DFT results

Q: What does r2SCAN+rVV10 give for the band of the Si-O stretch of OH bonded to Hf and Si (mixed with the motion of the slab's own bonds; one mode per cell) at the reacting site after the step B-O-H* + HfCl4 → B-O-HfCl3* + HCl (earlier: BCl3 binds at O-H and loses Cl as HCl, then H2O replaces the grafted group's Cl with OH, releasing HCl (twice)) on hydroxylated (101) face of α-cristobalite SiO2 with 4.9 OH nm⁻² present as single silanols (1.6 nm² supercell) (remark: the product may have lower forms)?
A: The mean length of the stretching bonds is 1.657 Å, the Cartesian force constant between the bond's two atoms (along the bond) is 21.1 eV/Å² and the share of the named motion in the band is 59 %.

Q: What does GGA-PBEsol give for the band of the Si-N stretch of NH2 bonded to Si (3 modes per cell) at the reacting site before the step N-H* + HfCp(NMe2)3 → N-Hf(C5H5)(NMe2)2* + HNMe2 on β-Si3N4(0001) covered with NH2 (6.0 nm⁻²) and NH (6.0 nm⁻²) (1.5 nm² supercell)?
A: The mean length of the stretching bonds is 1.732 Å.